Calculated properties

r²SCAN run on Li4Cr2Ti3O11 (space group C2/m) finished: theoretical E_g^dir = 1.01 eV
PBE run on trisodium phosphate (space group Pmn2_1) finished: theoretical E_g^dir = 3.91 eV
r²SCAN run on CrSeCl (space group R3m) finished: theoretical E_g^dir = 2.02 eV
HSE06 run on BaGe2S4 (space group C2) finished: theoretical E_g^dir = 2.63 eV